DFT results

According to r2SCAN shifted to the HSE06 gap, CdBeS2 (cadmium beryllium sulfide) (space group Pna2_1) has a threshold energy for direct absorption of 1 per micrometer of 3.66 eV, a theoretical absorption onset relative to the band gap of 0.07 eV, a threshold energy for direct absorption of 10 per micrometer of 4.51 eV, a 589 nm absorption coefficient due to k-conserving transitions of 0.00 per μm and an ideal solar cell efficiency η (thickness L = 0.5 μm, direct absorption) of 0.7 %.